Computed values

## monoclinic SrSb3Te6 in No. 11
r2SCAN+rVV10 results
DOS(EF): 0.36 per eV per atom